ZrTiSi (Pnma, #62) by DFT-r2SCAN → heat of formation -0.82 eV atom⁻¹
Ra2YPaO6 (P4/mnc, #128) by DFT-r2SCAN → heat of formation -3.58 eV atom⁻¹
UAsS (P4/nmm) by DFT-PBE → heat of formation -1.14 eV atom⁻¹
Rb4Au3I7 (C2/m, #12) by DFT-PBE → heat of formation -0.88 eV atom⁻¹
CaS2 (P6_3/mmc, #194) by HSE06+D3 → heat of formation -1.35 eV atom⁻¹
LaSbTe (P4/nmm) by rev-vdW-DF2 → heat of formation -1.30 eV atom⁻¹
C7H5N3S2 (P1) by PBE+D3 → heat of formation 0.18 eV atom⁻¹
KMnF4 (I-4, #82) by DFT-PBE → heat of formation -2.62 eV atom⁻¹
KHg3 (P6_3/mmc, #194) by DFT-r2SCAN → heat of formation -0.25 eV atom⁻¹ [experiment: KHg3 (phase not stated): formation enthalpy = -20 kcal/mol (298 K)]
CsFe2Se3 (Cmcm, #63) by DFT-r2SCAN → heat of formation -0.84 eV atom⁻¹
Sr2CdAs2 (Cmc21) by DFT-HSE06 → heat of formation -1.07 eV atom⁻¹
A15 Nb3Bi by DFT-r2SCAN → heat of formation -0.05 eV atom⁻¹
NaMoBr4 (I4_1md, #109) by DFT-r2SCAN → heat of formation -1.02 eV atom⁻¹
NiBe7B (R3m, #160) by DFT-r2SCAN → heat of formation 0.06 eV atom⁻¹
LiMgAuSn (F-43m), no spin by DFT-r2SCAN → heat of formation -0.42 eV atom⁻¹
LiAg3Sn2Te4 (P4mm, #99) by HSEsol → heat of formation -0.33 eV atom⁻¹
YCo2B6 (C2/m) by DFT-PBE → heat of formation -0.47 eV atom⁻¹
Cs4AgCl3 (Pm-3m, #221) by r2SCAN+rVV10 → heat of formation -1.65 eV atom⁻¹
RbPb2ClF4 (Amm2, #38) by HSEsol → heat of formation -2.28 eV atom⁻¹
CaMg2Mn6P6 (R-3, #148) by r2SCAN+rVV10 → heat of formation -0.74 eV atom⁻¹
CaAl2Se4 (Cccm) by DFT-r2SCAN → heat of formation -1.40 eV atom⁻¹
MnFeO3 (C2) by r2SCAN+U → heat of formation -1.82 eV atom⁻¹
Cd(NH3)I2 (R3m, #160) by optB86b-vdW → heat of formation -0.41 eV atom⁻¹
LaCuMgTe3 (Cmcm, #63) by r2SCAN+rVV10 → heat of formation -1.12 eV atom⁻¹
Lu3Hf2Bi3 (P63/mcm) by DFT-r2SCAN → heat of formation -0.49 eV atom⁻¹
Li2AuTaTe4 (I222, #23) by r2SCAN+rVV10 → heat of formation -0.56 eV atom⁻¹
Ba3Hf2SnO9 (Immm, #71) by DFT-r2SCAN → heat of formation -3.27 eV atom⁻¹
TiOI (Pmmn, #59) by r2SCAN+rVV10 → heat of formation -2.14 eV atom⁻¹
LiLu2NbO6 (R3, #146) by DFT-r2SCAN → heat of formation -3.28 eV atom⁻¹
KLiGeF6 (P6_3mc, #186) by HSEsol → heat of formation -2.87 eV atom⁻¹
K2PtI4 (P4/mmm, #123) by r2SCAN+rVV10 → heat of formation -1.00 eV atom⁻¹
SmLuS2F2 (P63mc) by DFT-PBE → heat of formation -2.94 eV atom⁻¹